Simulation summary

PBE predicts that the (001) surface of AlSc2N3 (Immm) (9.2 Å film) has an average nearest-neighbor distance ⟨dNN⟩ of 2.062 angstrom, a slab thickness between the outermost nuclei of 7.459 angstrom and a shortest interatomic distance d_min of 1.963 angstrom.
PBEsol predicts that the (010) surface of titanium monosilicide (Cmmm) (film 6.2 angstroms in thickness) has an average nearest-neighbor distance ⟨dNN⟩ of 2.618 angstrom, a slab thickness between the outermost nuclei of 4.114 angstrom and a shortest interatomic distance d_min of 2.617 angstrom.
PBEsol gives the (11-20) surface of dinickel germanide (P63/mmc) (film 4.0 angstroms in thickness) an average nearest-neighbor distance ⟨dNN⟩ of 2.416 angstrom, a slab thickness between the outermost nuclei of 2.235 angstrom and a shortest interatomic distance d_min of 2.390 angstrom.
PBE predicts that the (010) surface of W2Mo (Cmmm) (film 4.8 angstroms in thickness) has an average nearest-neighbor distance ⟨dNN⟩ of 2.676 angstrom, a slab thickness between the outermost nuclei of 3.031 angstrom and a shortest interatomic distance d_min of 2.660 angstrom.
PBEsol gives the (110) surface of Fe5Co2Ni3 (P2/m) (film 4.3 angstroms in thickness) an average nearest-neighbor distance ⟨dNN⟩ of 2.385 angstrom, a slab thickness between the outermost nuclei of 2.997 angstrom and a shortest interatomic distance d_min of 2.352 angstrom.
PBEsol gives the (11-20) surface of FeCoSi4 (R-3m) (7.5 Å film) (remark: doubtful) an average nearest-neighbor distance ⟨dNN⟩ of 2.291 angstrom, a slab thickness between the outermost nuclei of 5.888 angstrom and a shortest interatomic distance d_min of 2.265 angstrom.
PBEsol predicts that the (100) surface of Ni2Al5 (C2/m) (film 8.9 angstroms in thickness) has an average nearest-neighbor distance ⟨dNN⟩ of 2.426 angstrom, a slab thickness between the outermost nuclei of 7.780 angstrom and a shortest interatomic distance d_min of 2.360 angstrom.
LDA predicts that the (11-20) surface of MnFePt (P3m1) (film 3.9 angstroms in thickness) (remark: doubtful) has an average nearest-neighbor distance ⟨dNN⟩ of 2.296 angstrom, a slab thickness between the outermost nuclei of 2.685 angstrom and a shortest interatomic distance d_min of 2.076 angstrom.
PBE predicts that the (11-20) surface of Ni2SeS (P-6m2) (film 7.1 angstroms in thickness) has an average nearest-neighbor distance ⟨dNN⟩ of 2.254 angstrom, a slab thickness between the outermost nuclei of 7.524 angstrom and a shortest interatomic distance d_min of 2.208 angstrom.
PBEsol gives the (001) surface of ullmannite nickel antimony sulfide (film 5.9 angstroms in thickness) an average nearest-neighbor distance ⟨dNN⟩ of 2.318 angstrom, a slab thickness between the outermost nuclei of 4.424 angstrom and a shortest interatomic distance d_min of 2.194 angstrom.
PBE gives the (010) surface of WMoSi4 (Pmmn) (3.9 Å film) an average nearest-neighbor distance ⟨dNN⟩ of 2.511 angstrom, a slab thickness between the outermost nuclei of 2.470 angstrom and a shortest interatomic distance d_min of 2.470 angstrom.
PBE+D3(BJ) gives an isolated sheet of 3R-tantalum disulfide (3 monolayers) an average nearest-neighbor distance ⟨dNN⟩ of 2.470 angstrom, a thickness between the outermost atoms of 15.09 angstrom and an average interlayer distance d of 5.973 angstrom.
PBEsol gives the (010) surface of NbMnP (Pnma) (5.4 Å film) an average nearest-neighbor distance ⟨dNN⟩ of 2.376 angstrom, a slab thickness between the outermost nuclei of 3.758 angstrom and a shortest interatomic distance d_min of 2.303 angstrom.
r²SCAN predicts that the (010) surface of ZnCd2Hg3S3Te3 (Cm) (13.0 Å film) has an average nearest-neighbor distance ⟨dNN⟩ of 2.517 angstrom, a slab thickness between the outermost nuclei of 11.54 angstrom and a shortest interatomic distance d_min of 2.344 angstrom.
PBE gives the (110) surface of Mg2CdZnO4 (P4mm) (film 6.6 angstroms in thickness) an average nearest-neighbor distance ⟨dNN⟩ of 2.101 angstrom, a slab thickness between the outermost nuclei of 4.892 angstrom and a shortest interatomic distance d_min of 2.036 angstrom.
PBEsol predicts that the (11-20) surface of SrZrBi2 (R-3m) (film 6.5 angstroms in thickness) has an average nearest-neighbor distance ⟨dNN⟩ of 3.032 angstrom, a slab thickness between the outermost nuclei of 5.035 angstrom and a shortest interatomic distance d_min of 2.915 angstrom.
r²SCAN gives the (11-20) surface of Ga4P2AsSb (R3m) (film 4.1 angstroms in thickness) an average nearest-neighbor distance ⟨dNN⟩ of 2.346 angstrom, a slab thickness between the outermost nuclei of 3.041 angstrom and a shortest interatomic distance d_min of 2.284 angstrom.
PBEsol predicts that the (111) surface of Cd (Fm-3m) (7.6 Å film) has an average nearest-neighbor distance ⟨dNN⟩ of 3.083 angstrom, a slab thickness between the outermost nuclei of 5.150 angstrom and a shortest interatomic distance d_min of 3.083 angstrom.
PBEsol gives the (001) surface of LiAgF4 (P21/c) (film 4.0 angstroms in thickness) an average nearest-neighbor distance ⟨dNN⟩ of 1.870 angstrom, a slab thickness between the outermost nuclei of 2.706 angstrom and a shortest interatomic distance d_min of 1.853 angstrom.
PBE+D3(BJ) predicts that a sheet of InPN2 (P3m1) (1 layer) has an average nearest-neighbor distance ⟨dNN⟩ of 1.812 angstrom, a thickness between the outermost atoms of 3.720 angstrom and a lattice parameter a of 2.999 angstrom.
PBEsol gives the (100) surface of lithium tetrabromoaluminate (Cmmm) (film 4.2 angstroms in thickness) an average nearest-neighbor distance ⟨dNN⟩ of 2.543 angstrom, a slab thickness between the outermost nuclei of 3.550 angstrom and a shortest interatomic distance d_min of 2.509 angstrom.
PBEsol gives the (001) surface of SnTe2 (Pa-3) (11.2 Å film) an average nearest-neighbor distance ⟨dNN⟩ of 2.854 angstrom, a slab thickness between the outermost nuclei of 8.460 angstrom and a shortest interatomic distance d_min of 2.746 angstrom.
PBE gives the (111) surface of potassium hexachloropalladate(IV) (Fm-3m) (film 17.2 angstroms in thickness) an average nearest-neighbor distance ⟨dNN⟩ of 2.586 angstrom, a slab thickness between the outermost nuclei of 14.24 angstrom and a shortest interatomic distance d_min of 2.343 angstrom.
PBEsol predicts that the (110) surface of fct iron platinum (film 7.6 angstroms in thickness) has an average nearest-neighbor distance ⟨dNN⟩ of 2.607 angstrom, a slab thickness between the outermost nuclei of 5.627 angstrom and a shortest interatomic distance d_min of 2.606 angstrom.
PBEsol gives an isolated sheet of HfSn2TeSe5 an average nearest-neighbor distance ⟨dNN⟩ of 2.689 angstrom, a thickness between the outermost atoms of 3.434 angstrom, a lattice parameter a of 3.757 angstrom, a unit-cell edge length b of 20.26 angstrom, an average distance d_avg from Se to the 3 nearest atoms of 2.701 angstrom and an average distance d_avg from Te to the 3 nearest atoms of 2.928 angstrom.
PBE predicts that the (101) surface of rutile titanium dioxide (film 10.0 angstroms in thickness) has an average nearest-neighbor distance ⟨dNN⟩ of 1.842 angstrom, a slab thickness between the outermost nuclei of 8.972 angstrom and a shortest interatomic distance d_min of 1.815 angstrom.
PBE predicts that the (001) surface of tin (Cmce) (film 6.5 angstroms in thickness) has an average nearest-neighbor distance ⟨dNN⟩ of 3.085 angstrom, a slab thickness between the outermost nuclei of 4.933 angstrom and a shortest interatomic distance d_min of 3.044 angstrom.
PBEsol gives the (101) surface of SrCu2As2 (I4/mmm) (film 3.9 angstroms in thickness) an average nearest-neighbor distance ⟨dNN⟩ of 2.490 angstrom, a slab thickness between the outermost nuclei of 2.902 angstrom and a shortest interatomic distance d_min of 2.346 angstrom.
PBEsol gives the (11-20) surface of NaMoO2 (R-3m) (film 4.2 angstroms in thickness) an average nearest-neighbor distance ⟨dNN⟩ of 2.107 angstrom, a slab thickness between the outermost nuclei of 3.507 angstrom and a shortest interatomic distance d_min of 1.998 angstrom.
PBEsol gives the (010) surface of B27-titanium monoboride (film 4.6 angstroms in thickness) an average nearest-neighbor distance ⟨dNN⟩ of 2.012 angstrom, a slab thickness between the outermost nuclei of 3.132 angstrom and a shortest interatomic distance d_min of 1.733 angstrom.
PBEsol predicts that the (100) surface of Si3C2Ge (Imm2) (film 6.4 angstroms in thickness) has an average nearest-neighbor distance ⟨dNN⟩ of 1.927 angstrom, a slab thickness between the outermost nuclei of 6.021 angstrom and a shortest interatomic distance d_min of 1.805 angstrom.
LDA gives the (0001) surface of α-quartz germania (P3121) (film 11.2 angstroms in thickness) an average nearest-neighbor distance ⟨dNN⟩ of 1.735 angstrom, a slab thickness between the outermost nuclei of 8.973 angstrom and a shortest interatomic distance d_min of 1.714 angstrom.